Crystal	System	Method	Remark	Result
AlH(CH3) adsorbed on Al/Co-terminated CoAl(110) precovered with 6.6 CO per nm²	0.91 nm² cell	optB88-vdW//rev-vdW-DF2	the same calculation in rev-vdW-DF2 missed its lab check on clean surfaces	formation energy relative to Al(s) and CH4(g) -1.09 eV; change in adsorption energy relative to the clean surface (positive = weaker binding) 0.49 eV
O_i near the a-HfO2/a-In3GaZn2O8 interface	4.3 Å into the amorphous In3GaZn2O8 from interface 2, bonded to 1 In + 2 O at charge +2, bonded to 3 In + 1 Zn at charge -2, Fermi level at the VBM of amorphous In3GaZn2O8, against O2 molecules	HISS	one site in one model; its depth differs with its charge; not checked against measurements	ΔH_f (q = +1) 0.34 eV
SiBr surface species on a Mo5Si3(110) slab with silicon termination	-	r2SCAN+rVV10//rev-vdW-DF2	the same calculation in rev-vdW-DF2 missed its lab check	formation energy referenced to gas-phase SiH4, HBr and H2 -1.55 eV
H_i near the a-La2O3/a-HfO2 interface	within amorphous La2O3, 0.1 Å off interface 1, attached to 1 O in charge state q = +1, to 1 Hf and 2 La in charge state q = -1, electron chemical potential at the VBM of a-La2O3, H2 molecules as reference	HSE	one site in one model; not checked against measurements	ΔH_f (q = +1) -2.97 eV; ΔH_f (q = -1) 3.25 eV
RuH2(PF3)* on Al/Ru-terminated RuAl(110)	-	r2SCAN+rVV10//rev-vdW-DF2	the same calculation in rev-vdW-DF2 missed its lab check; a ligand is bound by another atom than usual; some starts fell apart, so it may be short-lived; the slab's lower magnetic state isn't used	formation energy relative to Ru(s), HF(g), PH3(g) and H2(g) -3.12 eV
dmap adsorbed on Ni/Si-terminated NiSi(111) precovered with 13.0 Si per nm²	1.54 nm² cell, dmap: 1-dimethylamino-2-propoxide	rev-vdW-DF2	this method missed its lab check on clean surfaces; the search may have missed a lower arrangement of the layer	formation energy referenced to gas-phase CH4, H2O, NH3 and H2 2.82 eV
O vacancy near the amorphous Y2O3/amorphous SiO2 interface	at a depth of 0.7 Å in amorphous Y2O3 from interface 1, with 1 Si and 3 Y nearest neighbors, E_F = E_VBM of a-Y2O3, relative to molecular O2	HSE	one site in one model; not checked against measurements	ΔH_f (q = 0) 5.96 eV
adsorbed Co(PF3)4 on CoSi(100) (mixed Co/Si termination, P precoverage 5.1 nm⁻²)	simulation cell of 1.56 nm² in the surface plane	rev-vdW-DF2	this method missed its lab check on clean surfaces; the surface itself rearranges	formation energy relative to Co(s), HF(g), PH3(g) and H2(g) -7.62 eV
substitutional Cl on the O site in amorphous In-Zn-O (In:Zn = 1:1)	for E_F at the conduction band minimum and ½Cl2 and ½O2 reservoirs, at the oxygen site formerly bound to indium at 2.08, 2.12 and 2.15 Å	HSE06 (relaxed in HSE06)	a learned potential made the glass; not checked against measurements; one site in one model; may include the glass's own relaxation; includes a lasting rearrangement of the glass	charged-state formation energy (q = +1) 1.05 eV
NH2(ads) on Mo(110) with an initial acetylacetonate coverage of 1.7 per nm²	1.75 nm² cell, acac: acetylacetonate	rev-vdW-DF2	this method missed its lab check on clean surfaces; the search may have missed a lower arrangement of the layer	formation energy w.r.t. NH3(g) + H2(g) -1.22 eV
MoBr/Mo3Si(110) (Si-terminated, Si precoverage 14.8 nm⁻²)	simulation cell of 1.35 nm² in the surface plane	RPBE//rev-vdW-DF2	the same calculation in rev-vdW-DF2 missed its lab check on clean surfaces; the surface itself rearranges; the layer has a lower arrangement that the search missed	formation energy with Mo(s), HBr(g) and H2(g) as reference states -1.15 eV; change in adsorption energy relative to the clean surface (positive = weaker binding) -0.40 eV
O_i near the a-HfO2/a-In2O3 interface	3.1 Å into the amorphous HfO2 from interface 1, bonded to 3 Hf at charge 0, bonded to 3 Hf at charge -2, Fermi level at the VBM of amorphous In2O3, against O2 molecules	r²SCAN	one site in one model; not converged with the cell's size; its depth differs with its charge; not checked against measurements	ΔH_f (q = -1) 1.02 eV
adsorbed CHCHCCH on Ir(100)	-	optB88-vdW//rev-vdW-DF2	the same calculation in rev-vdW-DF2 missed its lab check	formation energy w.r.t. CH4(g) + H2(g) 2.87 eV
Al(C2H5)2Cp adsorbed on Al-terminated NiAl(100)	-	RPBE//rev-vdW-DF2	the same calculation in rev-vdW-DF2 missed its lab check; an adsorbate's ring lies on the surface, and has nearly left its metal	formation energy (against Al(C2H5)2Cp(g)) -1.11 eV; formation energy with Al(s), CH4(g) and H2(g) as reference states 8.63 eV
N_O near the Al2O3/Al0.25Ga0.75N(0001) interface	1.0 Å into the amorphous Al2O3 from interface 1, the Ga face, (0001), of Al0.25Ga0.75N against Al2O3, at a site bonded to 2 Al + 1 Ga, Fermi level at the VBM of Al0.25Ga0.75N, against N2 molecules and O2 molecules	HSE	one site in one model; not converged with the cell's size; not checked against measurements	ΔH_f (q = +1) 3.83 eV
near-interface O_i at the GaN(0001)/HfO2 interface	4.4 Å into the amorphous HfO2 from interface 2, the N face, (000-1), of GaN against HfO2, bonded to 3 Hf + 1 O at charge 0, bonded to 4 Hf at charge -2, Fermi level at the VBM of GaN, against O2 molecules	HSE	one site in one model; not converged with the cell's size; not checked against measurements	ΔH_f (q = -1) 1.87 eV; ΔH_f (q = -2) 2.50 eV